{"compound": "ZnTe", "space_group": "P42/mnm", "system": "+1.5% shear strain between [110] and [001]", "method": "HSE", "calculated band gap [eV]": 2.2, "lab value": "unstrained ZnTe (zincblende, F-43m): band gap = 2.3 eV"}